According to rev-vdW-DF2//r²SCAN+rVV10, the etch step (*CH2)SiF(CH3)2 + HF(g) + H2O(g) → *CH3 + H2O(g) + SiF2(CH3)2(g) (HF breaking the last Si-C back bond, with H2O as the proton's relay) on hydroxylated α-cristobalite SiO2(101) (4.9 OH/nm², single silanols) (1.63 nm² cell) (remark: not checked against measurements) has a pre-reaction coadsorption energy of the two molecules (negative values indicate binding) of -1.28 eV, an E_rxn (non-interacting products minus non-interacting reactants) of -1.04 eV, a ΔE_r for the most favorable site identified (isolated reactants → isolated products) of -1.10 eV, a reaction energy before product desorption (relative to isolated reactants) of -2.05 eV and a desorption energy E_des of both gas-phase products of 1.01 eV.
According to HSE06-D3(BJ)//r²SCAN+rVV10, the etch step (*N)2(*NH)SiCl + HF(g) + HF(g) → (*N)2SiClF + *NH2 + HF(g) (HF breaking the Si-N back bond (to *NH), with a second HF as the proton's relay) on β-Si3N4(0001) with 6.0 Cl and 6.0 NH per nm² (1.50 nm² cell) (remark: not checked against measurements) has a pre-reaction coadsorption energy of the two molecules (negative values indicate binding) of -0.49 eV.